{"formula": "bare Mo(110)", "case": "band of the wag of H bonded to Mo and Si (one mode per cell) at the reacting site before the step SiH3* → SiH2* + H* (earlier: SiH4 dissociates at its bond to H), 1.1 nm² cell", "xc": "rev-vdW-DF2", "remark": "such values missed their lab check in r2SCAN+rVV10", "harmonic frequency [1/cm]": 330}
{"formula": "reaction Si3H8* → SiH3SiH2* + SiH3* on Si-terminated PtSi(011) (axes b < a < c) precovered with 5.1 F per nm²", "case": "lateral cell area: 1.58 nm²", "xc": "RPBE//rev-vdW-DF2", "remark": "the barrier may be too high, as the path starts above the reactants' lowest state; the surface itself rearranges; the layer rearranges into a higher form than its reference, and a lower one may exist; the clean surface was searched harder than the layer", "change in apparent activation energy relative to the clean surface, both measured from the gas phase [eV]": 2.90}
{"formula": "clean m-ZrO2(-111)", "case": "Cl atom (bonded to Si; 3.8 Å above the adsorbate-free surface's top heavy atom) of intact adsorbed SiCl4, adsorbed at a surface density of 0.75 × 10¹⁴ per cm²", "xc": "HSE06 ΔSCF on r2SCAN+rVV10 geometries", "remark": "its lab check passed, but had no case like this; at best metastable, as a reacted form is lower", "Cl 2p3/2 core-level binding energy (CLBE, from the surface's pre-adsorption vacuum level, aligned to one measured peak) [eV]": 203.64}
{"formula": "MoO2Cl2 adsorbed at the bare WC(0001) surface terminated by W atoms", "case": "1.14 intact molecules per nm²", "xc": "r2SCAN+rVV10", "remark": "this method missed its lab check; partly dissociated, with a bond stretched by over 18%; at best metastable, as a reacted form is lower in r2SCAN+rVV10", "adsorption energy (negative if bound) [eV]": -4.42}